Computed values

Calculations on Al15Si8SbSe8 [C2] (temperature: 300, carriers: holes, doping: 19) with r2SCAN yield a ratio of the best axis's peak power factor with holes at 300 K by AMSET to the worst axis's at that doping of 2.6, a peak figure of merit with holes at 300 K for an assumed lattice of 0.26, a holes' deformation potential of 1.4 eV, an electronic permittivity, as AMSET was given it of 9.8 and a static permittivity, as AMSET was given it of 13.1.